DFT results

crystal & system & functional & remark & Huang–Rhys factor in charge state -1, starting from the geometry of charge state -2 & effective harmonic phonon energy of the q = -1 potential energy curve in the -1/-2 configuration coordinate diagram [meV] & Huang–Rhys factor in charge state -2, starting from the geometry of charge state -1 & effective harmonic phonon energy of the q = -2 potential energy curve in the -1/-2 configuration coordinate diagram [meV] & spectral width of the emission at T = 0 K (h⁺ capture, initial q = -2) [eV] \\
\hline
low quartz (SiO2) & Re_Si center, spin magnetic moments of 4 and 3 μB in charge states -1 and -2, respectively, metastable in charge state -2 & DFT-r2SCAN & the spin is unsure; a lower electronic state was found; one vibration describes it poorly; such values missed their lab check & 140 & 18 & 40 & 23 & 0.58 \\